DFT results

Compound	Case	Functional	Remark	Core-level Zr 3d5/2 binding-energy shift (relative to Zr bonded to 4 N in gaseous Zr(NMe2)4) [eV]	Initial-state part of the Zr 3d5/2 shift (relative to Zr bonded to 4 N in gaseous Zr(NMe2)4) [eV]	Final-state (screening) part of the Zr 3d5/2 shift (relative to Zr bonded to 4 N in gaseous Zr(NMe2)4) [eV]
β-Si3N4(0001) termination carrying 6.0 NH2 + 6.0 NH per nm²	Zr atom (in a molecule with no bond to the surface; bonded to 4 N) of intact adsorbed Zr(NMe2)4, coverage 0.67 per nm²	r²SCAN ΔSCF on r²SCAN+rVV10 geometries	not checked against measurements; less sure for a transition metal in a compound	-0.60	0.13	-0.73